Calculations on Cl atom adsorption on the (110) surface of intermetallic RuAl (Pm-3m, #221) (unreconstructed, with the step along [1-11], on the vicinal (5 4 -1) surface with terraces 10.9 Å wide, one Cl per 10.3 Å of step, with Cl in the terrace's middle, bonded to 2 Al of the terrace and 1 Ru of the terrace) with DFT-PBEsol yield a z − z(unrelaxed terrace) of 1.86 Å and a minimum Cl-Al distance of 2.48 Å.